Computed values

With r2SCAN meta-GGA, we obtain for the 180° polarization domain wall on the (010) plane of orthorhombic ZrO2 (space group No. 29, Pca2_1) (-2% biaxial strain across the polar axis, wall with polar layers in register and the tetragonal pattern reversed (locally Pbca)) (remark: not checked against measurements; a lower form on the path isn't counted) a wall energy of -51.8 mJ/m² and a barrier for the whole wall to move one step (with oxygen crossing the cation plane) of 161.4 mJ/m².